Calculations on an O atom (bonded to 1 In, 1 Ga and 2 Zn; 2.49 Å from the defect) at interstitial H (charge -1; as a hydroxyl; nearest metals Zn at 2.3 Å, Zn at 2.4 Å, In at 2.5 Å, Ga at 2.6 Å and Ga at 2.8 Å) in amorphous In-Ga-Zn oxide (In:Ga:Zn = 1:1:2) with LAK on r2SCAN geometries (remark: such values missed their lab check; a learned potential made the glass; it may ionize in a larger cell; metals trap two of the electrons, and in HSE06 such forms are almost never as stable as charge +1) yield a ¹⁷O quadrupole coupling constant (C_Q) of 2.62 MHz.
Calculations on vacancy-assisted Al migration in tetragonal MoSi₂ (No. 139) (substituting for Si, as a complex with a vacant Si site) with RPBE on r2SCAN geometries (remark: not checked against measurements; activation energies built on it missed their lab check) yield a migration energy in the (001) plane of 0.52 eV, an upper bound on the 3D migration barrier of 1.70 eV and a highest transition-state energy among the impurity hops, referenced to the ground-state impurity–vacancy complex of 0.45 eV.
Calculations on a Hf atom (bonded to 4 Br, and to 2 O of the surface) of intact adsorbed HfBr4 on amorphous HfO₂ bearing 6.7 OH groups per square nanometer (coverage = 0.84/nm2) with r2SCAN on r2SCAN+rVV10 geometries (remark: one small patch, and a learned potential made the glass) yield a net Bader charge of the hafnium atom in the ground state of 2.41 e, an atoms-in-molecules (AIM) charge on Hf with the core vacancy present and its charge counted of 2.37 e and a Bader electron gain ΔN of the adsorbate in response to core ionization (overestimates the transferred charge) of 0.27.
Calculations on a C atom (in CO; bonded to O, and to C and Si of the surface) of reacted CO (turned into C2H3O (with CH3 from the slab, on Si)) on α-cristobalite SiO₂(101) slab with 4.9 Si-bound CH₃ per nm² of surface (coverage = 0.61/nm2) with r2SCAN ΔSCF on r2SCAN+rVV10 geometries (remark: not checked against measurements; other products may be lower; less sure, as electrons probably drifted into a level that the hole pulls down) yield a C 1s core-level shift with respect to O-bound C in gaseous CO of -4.48 eV and a final-state contribution to the C 1s core-level shift relative to C bonded to O in gas-phase CO of -3.46 eV.
Calculations on the gas-phase reaction e + GaHI → GaI + H⁺ + 2e with ωB97M-V//ωB97X-D3(BJ) (remark: not checked against measurements) yield a 0 K thermochemical limit for the reaction of 14.48 eV.
With r²SCAN, we obtain for an O atom (bonded to 1 In and 2 Ga; 3.61 Å from the defect) at interstitial H (charge +1; as a hydroxyl; nearest metals Zn at 2.4 Å, Ga at 2.5 Å, In at 2.6 Å, In at 2.9 Å and Ga at 3.0 Å) in amorphous 3:2:1 indium-gallium-zinc oxide (remark: such values missed their lab check; a learned potential made the glass) a ¹⁷O quadrupole coupling constant (C_Q) of 3.64 MHz and an electric-field-gradient (EFG) asymmetry η of 0.30.
Calculations on SiH(NMe2)3 adsorbed on bare AlN(10-10) (coverage 1.08 per nm², reacted: split into SiC4H13N2 (on Al and N) and C2H6N (on Al), 1 Si-N bond opened) with rev-vdW-DF2//r2SCAN+rVV10 (remark: not checked against measurements; other products may be lower) yield an energy of reactive adsorption from the gas phase, negative for exothermic adsorption of -3.75 eV.
Calculations on orthorhombic PtSiY (No. 62) (r2SCAN-relaxed structure, b < a < c) with r2SCAN + Boltzmann transport with a constant mean free path (remark: this method missed its lab check; so anisotropic that a polycrystal's value can lie far from the mean) yield a 1/(e·abs(mean RH)) at 295 K of 3.20 ×10²² cm⁻³ and a ratio of Hall mobility to mean free path (in nm) at 295 K of 1.18 cm²/(V s).
Calculations on an O atom (bonded to 2 In and 1 Ga; 3.49 Å from the defect) at an O vacancy holding two H (charge +2; as one H on metal and a hydroxyl; the missing O was bonded to 1 In and 2 Ga; nearest metals In at 2.0 Å, Ga at 2.2 Å, Ga at 2.2 Å, Ga at 3.2 Å and In at 3.3 Å) in amorphous In-Ga-O with In:Ga = 1:1 with r²SCAN (remark: such values missed their lab check; a learned potential made the glass; the structure isn't a minimum in HSE06) yield a ¹⁷O quadrupole coupling constant (C_Q) of 5.32 MHz and an electric-field-gradient (EFG) asymmetry η of 0.22.
Calculations on N on O's site next to W on In's site in InGaZnO4 (P2/m) (with its cations ordered, in its lowest form at each charge) with HSE (remark: not checked against measurements) yield a defect relaxation volume in charge state +2 at EF = E_VBM of 4.9 Å^3, a relaxation volume in charge state +2 with the Fermi level at the conduction band minimum of 12.3 Å^3, a strain derivative of the defect formation energy, dE_f/dε, for biaxial tension in the (001) plane, q = +2, EF at the VBM of 237 meV/% and a formation energy change per unit tensile strain under [100] uniaxial stress, q = +2, EF at the valence band maximum of 47 meV/%.
Calculations on a surface O atom (bonded to 2 H and 2 Al; donating 3 H bonds to O, donating an H bond to S; level with the adsorbate-free surface's top heavy atom) beside reacted MeSO3H (split into CH3O3S (with no bond to the surface) and H (on O)) on hydroxylated α-Al₂O₃(0001) (15.3 bridging OH/nm²) (coverage = 0.73/nm2) with HSE06 ΔSCF on r2SCAN+rVV10 geometries (remark: its lab check passed, but had no case like this; other products may be lower) yield an O 1s core-electron binding energy (CEBE) from the adsorbate-free substrate's vacuum level on a scale anchored to one measured line of 537.56 eV and an O 1s binding energy shift relative to the substrate peak of 3.40 eV.
Calculations on the reaction BuSH → SBu* + H* (by S-H scission; BuSH = butanethiol) on pristine Ir(111) (simulation cell cross-section 1.02 nm²) with RPBE//r2SCAN+rVV10 (remark: r2SCAN+rVV10 missed its lab check on barriers) yield a transition-state energy relative to the adsorbed state of 0.35 eV and a TS energy relative to separated reactants of 0.02 eV.